DFT results

When NiCoO(CN2) (Pmn21) is calculated with r2SCAN, the energy of the lowest non-altermagnetic order relative to the lowest altermagnetic order is 53.9 meV per magnetic atom, the mean altermagnetic spin-splitting energy ⟨ΔE⟩ is 0.029 eV and the maximal altermagnetic spin-splitting energy is 0.22 eV.
When NaCuFe2S4 (P21) is calculated with r2SCAN, the energy of the lowest non-altermagnetic order relative to the lowest altermagnetic order is 67.1 meV per magnetic atom, the mean altermagnetic spin-splitting energy ⟨ΔE⟩ is 0.032 eV and the maximal altermagnetic spin-splitting energy is 0.19 eV.
We ran r2SCAN+U on the potassium cobalt iron oxide K$_{5}$Co$_{2}$Fe$_{3}$O$_{10}$ (#122) and found that its energy of the lowest non-altermagnetic order relative to the lowest altermagnetic order is 27.5 meV per magnetic atom and its maximal altermagnetic spin-splitting energy is 0.07 eV.
We ran PBE on the thorium iron silicide ThFeSi (#109) and found that its energy of the lowest non-altermagnetic order relative to the lowest altermagnetic order is 13.9 meV per magnetic atom, its mean altermagnetic spin-splitting energy ⟨ΔE⟩ is 0.091 eV, its maximal altermagnetic spin-splitting energy is 0.41 eV and its spin polarisation of the current along its most favourable direction is 21 %.
We ran PBE on CrCuP$_{2}$S$_{6}$ (#9) and found that its energy of the lowest non-altermagnetic order relative to the lowest altermagnetic order is 0.1 meV per magnetic atom, its mean altermagnetic spin-splitting energy ⟨ΔE⟩ is 0.005 eV and its maximal altermagnetic spin-splitting energy is 0.05 eV.
When NiFeO(AsO4) (C2/c) is calculated with PBE+U, the energy of the lowest non-altermagnetic order relative to the lowest altermagnetic order is 7.4 meV per magnetic atom, the mean altermagnetic spin-splitting energy ⟨ΔE⟩ is 0.084 eV and the maximal altermagnetic spin-splitting energy is 0.42 eV.